First-principles data

[r2SCAN+rVV10] Rb₂KTl₃Cl₆ in C2/m, No. 12: K NQCC (absolute value) = 0.733 MHz, position of the highest-frequency peak in the potassium NQR spectrum = 0.384 MHz